When Mg on Zr's site next to Nb on Zr's site in monoclinic ZrO2 (P21/c) (charge -2, spin 1/2, about C1 symmetry, nucleus: Zr with 7 O at 2.06 to 2.28 Å, 3.44 Å from the atom with the most spin) is calculated with PBEsol on HSE06 geometries (remark: not checked against measurements), the CQ(⁹¹Zr) is -22.3 MHz.